Simulation summary

## ScNi4B [P6/mmm]
r²SCAN results
formation energy per atom: -0.45 eV/atom